Simulation summary

Q: What does DFT (PBEsol) give for YSc$_{2}$N$_{3}$ (space group P$\bar{3}$m1)?
A: The minimum optical phonon frequency ω$_{min}$ at the Γ point (imaginary modes negative) is 153.8 cm⁻¹.